Calculated properties

Q: What does HSE give for LaScZn<sub>8</sub>Ga<sub>4</sub> [C2/m, #12]?
A: The N(E) within ~0.4 eV of E<sub>F</sub> is 0.264 states/eV per atom and the mixing enthalpy with respect to Cmmm ScZn<sub>4</sub>Ga<sub>2</sub> and Cmmm LaZn<sub>4</sub>Ga<sub>2</sub> is 14.82 meV/atom.

Task: estimate the HSE result for a neutral Sb vacancy defect (site 1 of 3) in Au<sub>5</sub>Sb<sub>3</sub> [Pmm2, #25] (32-atom cell).
Answer: N(E) within ~0.4 eV of E<sub>F</sub> 0.331 states/eV per atom

Q: What does AM05 give for RuNiCu<sub>2</sub>Al<sub>4</sub> [Amm2, #38]?
A: The N(E) within ~0.4 eV of E<sub>F</sub> is 0.319 states/eV per atom.

Q: What does HSE give for BaIr<sub>2</sub> [P4<sub>3</sub>32, #212]?
A: The N(E) within ~0.4 eV of E<sub>F</sub> is 0.510 states/eV per atom.

Task: estimate the GGA-PBEsol result for Fr<sub>2</sub>HgF<sub>6</sub> [Fm-3m, #225] (remark: doubtful: the average over energy may be far from the value at the Fermi level itself, and can even change the other way).
Answer: N(E) within ~0.4 eV of E<sub>F</sub> 0.614 states/eV per atom

Q: What does HSE give for TiTaNiAl5 [P4/mmm]?
A: The N(E) within ~0.4 eV of E<sub>F</sub> is 0.421 states/eV per atom, the spin polarization P close to the Fermi level is -19.39 % and the largest single-site spin moment (m<sub>max</sub>) is 1.107 μ_B.

Task: estimate the HSE result for a substitutional Na impurity at the In site in rock-salt indium(II) selenide (1 in 16).
Answer: N(E) within ~0.4 eV of E<sub>F</sub> 0.364 states/eV per atom

Q: What does HSE give for a substitutional Sr impurity at the Ca site in Ca<sub>2</sub>PdAl<sub>3</sub> [P6<sub>3</sub>/mmc, #194] (1 in 12)?
A: The N(E) within ~0.4 eV of E<sub>F</sub> is 0.327 states/eV per atom.

Q: What does BLYP give for Sc<sub>2</sub>Ir<sub>3</sub>Rh<sub>3</sub>B<sub>4</sub> [P2/m, #10]?
A: The N(E) within ~0.4 eV of E<sub>F</sub> is 0.441 states/eV per atom.

Task: estimate the r²SCAN result for Pt2BiSb [P-6m2].
Answer: N(E) within ~0.4 eV of E<sub>F</sub> 0.478 states/eV per atom

Task: estimate the HSE result for a substitutional Ag impurity at the Rh site (8-fold site) in Rh<sub>3</sub>NiZn<sub>4</sub> [P4/mmm, #123] (1 in 12) (remark: doubtful).
Answer: N(E) within ~0.4 eV of E<sub>F</sub> 0.305 states/eV per atom

Task: estimate the LDA result for a neutral Ni vacancy defect in Mo<sub>3</sub>Ni [Pm-3n, #223] (32-atom cell).
Answer: N(E) within ~0.4 eV of E<sub>F</sub> 1.085 states/eV per atom

Task: estimate the HSE result for Sr<sub>2</sub>Ca<sub>3</sub>IrPd [P-1, #2].
Answer: N(E) within ~0.4 eV of E<sub>F</sub> 0.396 states/eV per atom

Q: What does r²SCAN give for Ge on a lattice site (14-fold site) in ω-titanium (1 in 36)?
A: The N(E) within ~0.4 eV of E<sub>F</sub> is 1.008 states/eV per atom.

Q: What does MN15-L give for a substitutional N impurity at the C site (site 5 of 5) in WTi<sub>2</sub>Si<sub>2</sub>C<sub>5</sub> [R3m, #160] (20% N)?
A: The N(E) within ~0.4 eV of E<sub>F</sub> is 0.237 states/eV per atom.

Task: estimate the r²SCAN result for W2Si [Fddd].
Answer: N(E) within ~0.4 eV of E<sub>F</sub> 0.457 states/eV per atom